Compound & Symmetry & System & Method & Result \\
\hline
orthorhombic ordered Hf0.5Zr0.5B2 & Pmma, No. 51 & superlattice, 2/2 stacking & BEEF-vdW & density of states within about 0.4 eV of the Fermi energy 0.098 states/eV per atom \\
trigonal ordered TaW0.5Mo0.5Se4 & P3m1, No. 156 & - & rVV10 & density of states within about 0.4 eV of the Fermi energy 0.378 states/eV per atom; G_VRH 26.38 GPa; Young's modulus E in the Hill approximation 67.13 GPa; second-order elastic constant C11 154.1 GPa; second-order elastic constant C12 46.67 GPa; second-order elastic constant C13 12.03 GPa \\